Calculated properties

Q: What does r2SCAN meta-GGA give for Pd₆FeNb (P4/mmm, no. 123)?
A: The highest spin moment in any atom-centred sphere is 3.59 μ_B.

Task: estimate the r2SCAN+rVV10 result for FeCH₃PO₃·H₂O (P2₁, no. 4).
Answer: highest spin moment in any atom-centred sphere 3.37 μ_B, avg. spin splitting (VBM − 1 eV to VBM) 0.004 eV and mean spin-splitting energy over the first 1 eV of the unoccupied bands 0.005 eV

Q: What does r2SCAN meta-GGA give for Zn₂CoLa₈ (C2/m, no. 12)?
A: The highest spin moment in any atom-centred sphere is 1.51 μ_B.

Q: What does r2SCAN meta-GGA give for Ru₂AgBa₃O₉ (P3̄m1, no. 164)?
A: The highest spin moment in any atom-centred sphere is 1.23 μ_B.

Task: estimate the r2SCAN+rVV10 result for CsMnTe2 (C2/m).
Answer: highest spin moment in any atom-centred sphere 3.93 μ_B

Task: estimate the r2SCAN meta-GGA result for Pt₂Cm₂O₇ (Fd3̄m, no. 227).
Answer: highest spin moment in any atom-centred sphere 6.27 μ_B, avg. spin splitting (VBM − 1 eV to VBM) 0.061 eV, mean spin-splitting energy over the first 1 eV of the unoccupied bands 0.031 eV and energy of the lowest competing magnetic order relative to the lowest altermagnetic order 0.0 meV per magnetic atom

Task: estimate the r2SCAN meta-GGA result for Ni₁₂GdB₆ (R3̄m, no. 166).
Answer: highest spin moment in any atom-centred sphere 7.05 μ_B

Q: What does r2SCAN meta-GGA give for RhFeCr (P6̄m2, no. 187)?
A: The highest spin moment in any atom-centred sphere is 2.88 μ_B.